Calculated properties

| Crystal | System | Functional | Remark | Result |
|---|---|---|---|---|
| bare Ru(0001) slab | HfCl4 adsorbed on a full inhibitor layer of hexanethiol (bound by HexSH → C6H13S* + ½ H2; 5.7 per nm²), less one molecule per cell,, A = 1.57 nm² per cell | rev-vdW-DF2//r2SCAN+rVV10 | not checked against measurements | molecular adsorption energy (negative if bound) -0.45 eV |
| 4-atom W nucleus on a Cu(111) substrate | - | r2SCAN+rVV10 | this method missed its lab check; reactions weren't searched for, so a lower one may exist | energy of the configuration with broken surface bonds relative to the lowest-energy intact one -0.76 eV |
| the gas-phase dissociative ionization e⁻ + GeCl2Br2 → GeCl2Br + Br⁺ + 2 e⁻ | - | B2GP-PLYP-D3(BJ)//ωB97X-D3(BJ) | not checked against measurements | thermochemical threshold at 0 K 14.82 eV |
| polar orthorhombic ZrO₂ (space group 29) with cation-site Mg at 3.12% and compensating O vacancies on 1.56% of the O sublattice | ε = 0% (biaxial), (001) film, Zr₃₁MgO₆₃ SQS supercell, uniform P reversal, oxygen moving across the cation planes via a Pbcm structure | r2SCAN+rVV10 | this method missed its lab check; real films switch at far lower fields | Ec (intrinsic, max. path slope, forward) 13.8 MV/cm; intrinsic Ec from the steepest slope of the path (backward) 13.8 MV/cm |
| Pd (111) surface, no adsorbates | etch step HBr(g) → Br (on 3 Pd) + H (on 3 Pd) (HBr breaking its H-Br bond), surface area of 1.05 nm² per cell | RPBE//r2SCAN+rVV10 | not checked against measurements; its electronic state is in doubt | reaction energy with the separated reactants as the zero of energy -1.08 eV |
| initially bare wurtzite ZnO(10-10) slab with 1.5 adsorbed HCl per nm² | removal of one surface atom as H2O(g), surface area of 1.34 nm² per cell | HSE06//r2SCAN+rVV10 | not checked against measurements; an upper bound | removal energy at the easiest site found, with any ligands taken from the surface 2.07 eV |
| anatase cell of 16 TiO₂ units with 1 Sr and 2 Ta occupying Ti positions | energetically preferred among sampled configurations, mechanically free, C2 structure, axes a ≤ b of the anatase parent cell | PBEsol on r2SCAN+rVV10 geometries | not checked against measurements | average BEC of Sr along a 2.65 e; average Born effective charge of Sr along the b axis 2.65 e; site-averaged BEC of Sr along c 2.75 e; average BEC of O along a -3.10 e; average Born effective charge of O along the b axis -3.10 e; site-averaged BEC of O along c -2.71 e |
| beryllium- and titanium-codoped wurtzite GaN, with 4.17% and 4.17% of cation sites occupied, respectively | no applied stress, one SQS realization with cell contents Ga₄₄Be₂Ti₂N₄₈ | DFT (PBEsol) | not checked against measurements | c-axis longitudinal acoustic velocity with piezoelectric stiffening 7.93 km s⁻¹ |